Calculated properties

Formula, System, Functional, Remark, ¹⁷O NMR quadrupolar coupling parameter C_Q [MHz], η_Q
reduced-density amorphous InGaZnO4 (ρ = 4.75 g cm⁻³), "O atom (bonded to 2 Ga and 1 Zn; 3.07 Å from the defect) at an O vacancy (charge +2; the missing O was bonded to 2 In and 1 Ga; nearest metals In at 2.1 Å, In at 2.3 Å, Ga at 2.7 Å, Ga at 3.3 Å and Ga at 3.9 Å)", DFT (r2SCAN), such values missed their lab check; a learned potential made the glass, 4.58, 0.73